formula	symmetry	system	method	remark	result
interstitial O2 molecule in amorphous In-Ga-Zn oxide (In:Ga:Zn = 1:2:1)	-	at a site beside a void where it rests at charge 0 as a triplet O2 molecule, with O bonded to In at 2.59 Å, and O bonded to In at 2.45 Å, Fermi level at the conduction band minimum, against O2 gas	r²SCAN	a learned potential made the glass; not checked against measurements, and a related check on crystals missed; without dispersion; one site in one model; includes a lasting rearrangement of the glass	formation energy at charge -1 -0.82 eV
amorphous Ga-Zn oxide (Ga:Zn = 2:1)	-	O atom (bonded to 2 Ga and 1 Zn; 2.82 Å from the defect) at an O vacancy holding one H (charge -1; as H on metal; the missing O was bonded to 3 Ga; nearest metals Ga at 1.8 Å, Ga at 2.4 Å, Ga at 2.5 Å, Ga at 2.6 Å and Zn at 3.0 Å)	r²SCAN	such values missed their lab check; a learned potential made the glass; metals trap two of the electrons, and in HSE06 such forms are almost never as stable as charge +1; the sign means little, as η is near 1	¹⁷O quadrupole coupling constant (C_Q) 4.33 MHz; EFG tensor asymmetry 0.94
molybdenum disilicide	I4/mmm	Ga replacing Mo at a stacking fault with (110) fault plane, with a shift of 1/4[1-11]	r²SCAN	not checked against measurements	E_seg at the site nearest the fault plane, negative for binding 0.087 eV; E_seg at the most stable site near the fault, negative for binding -0.205 eV
reaction Rh(CH2CHCH2)3* + O* → Rh(CH2CHCH2)2* + CH2CHCH2O* on Rh(111) precovered with 5.7 CO per nm²	-	1.57 nm² cell	rev-vdW-DF2	this method missed its lab check on clean surfaces' barriers; the barrier may be too low, as DFT didn't follow the whole path; DFT didn't follow the whole path	reaction barrier referenced to the separately adsorbed reactants 1.55 eV; activation barrier for the back reaction starting from separately adsorbed products 2.99 eV
gas-phase dissociative ionization e⁻ + Zn(OMe)2 → Zn(OMe) + OCH3⁺ (rearranged) + 2 e⁻	-	-	PBE0-D3(BJ)//ωB97X-D3(BJ)	not checked against measurements	0 K thermochemical threshold energy 10.66 eV
a-In2O3	-	O atom (neighbours In at 2.08 Å (which has 5 O), In at 2.08 Å (5 O), In at 2.30 Å (6 O)), defect-free, quenched sample 3, 1 eV broadening, energy scale calibrated to ZnO's measured peak	r2SCAN with a full core hole	not checked against measurements; a learned potential made the glass	O K-edge σ_abs at peak 1 of 3 0.77 Mb; O K-edge absorption cross section at the 2nd of 3 peaks 0.63 Mb; O K-edge XAS peak height (absolute cross section, 3rd of 3 peaks) 0.77 Mb
extrinsic stacking fault on (1 1 1) with displacement vector 1/6[1 1 -2] on each of two planes in fcc Al	-	-	RPBE	not checked against measurements	stacking fault energy 0.109 J/m²
individual Cl atom on the (110) surface of Mo	-	-	GGA-PBEsol	not checked against measurements	E_ad, free-atom reference (negative for exothermic adsorption) -4.629 eV
non-crystalline In–Ga–Zn oxide with [In]:[Ga]:[Zn] = 1:3:2	-	O atom (bonded to 1 Ga and 2 Zn at 1.79 to 1.92 Å), defect-free, quenched sample 3	HSE06 on r2SCAN geometries	such values missed their lab check; a learned potential made the glass	¹⁷O quadrupole coupling constant (C_Q) 4.85 MHz
amorphous SiO2 with 4.1 OH/nm²	-	reaction C2F3O2* + H* → CF3COOH at a full inhibitor layer of CF3COOH (bound by CF3COOH + OH* → C2O2F3* + H2O; 3.4 per nm²), 1.45 nm² cell	transition-state theory on HSE06-D3(BJ)//r2SCAN+rVV10	r2SCAN+rVV10 missed its lab check on layers' densities and losses; one patch of a glass that a learned potential made; the adsorbed product is no minimum; the slab has a lower form	Arrhenius activation energy of the gaseous product's desorption step, 250 °C 0.48 eV; log10 of the rate coefficient for desorption of the gaseous product in s⁻¹ at 250 °C 12.6
boron-doped wurtzite AlN (4.17% of cation sites)	-	(0001) film at +1% biaxial strain, one quasi-random Al46B2N48 cell	GGA-PBEsol	not checked against measurements	static dielectric tensor component ε_11 = ε_22 at constant strain (3 ∥ c) 8.66; c-axis static dielectric constant, strain-clamped 10.16
Ru(C2H5)(CO)(a) → Ru(CO)(a) + C2H5(a) on the ruthenium (10-15) surface	-	-	harmonic transition-state theory on optB88-vdW//rev-vdW-DF2	the same calculation in rev-vdW-DF2 missed its lab check on barriers	log10 k_fwd (s⁻¹) at 200 °C 9.6; log10 k_fwd (s⁻¹) at 300 °C 10.1; log10 k_fwd (s⁻¹) at 400 °C 10.5; log10 of the reverse rate constant in s⁻¹ at 300 °C, per site at unit coverages 9.0